Formula, Symmetry, Functional, ρ [g/cm³], Average nearest-neighbor distance [Å], a-axis length [Å], Unit-cell parameter c [Å], Mean Nb-site bond distance (CN = 6) [Å]
NbCrMo2C2N2, P-3m1, r2SCAN, 8.080, 2.139, 2.870, 22.41, 2.231